Simulation summary

Formula, Space group, System, Theory, Substitution energy [eV]
trigonal SbTe, P-3m1, "Re_Sb (site 2 of 3), 1 in every 18 substituted", rev-vdW-DF2, 1.83